First-principles data

We ran r2SCAN on the (100) surface of BaSr3Sb2O [I4mm] (7.4 Å film) and found that its calculated band gap E_g is 0.00 eV. When a (100) film of ScAgGa (about 9 Å thick ({11-20} on the underlying hexagonal axes), with Mg for the outermost Ag) is calculated with HSE06, the calculated band gap E_g is 0.00 eV. When TiMoAlC [P6_3mc, hexagonal] is calculated with HSE06, the calculated band gap E_g is 0.00 eV. We ran PBEsol on the (0 1 0) surface plane of MoCS [Cmc2_1, orthorhombic] (10.1 Å thick) and found that its calculated band gap E_g is 0.00 eV. Experimentally, bulk YCuO2 (phase not stated) has an optical gap of 3.5 eV. We ran r2SCAN+D3(BJ) on the (11-20) surface of 2H-YCuO2 [P63/mmc] (7.0 Å film) and found that its calculated band gap E_g is 2.37 eV. When InSb2O4Br [P4/mmm, tetragonal] is calculated with r2SCAN, the calculated band gap E_g is 1.27 eV. We ran r2SCAN+D3(BJ)-ATM on La2Y2Ge2O [I4/mmm, tetragonal] and found that its calculated band gap E_g is 0.00 eV. When NbNiGe [I4/mmm, tetragonal] is calculated with HSE06, the calculated band gap E_g is 0.00 eV.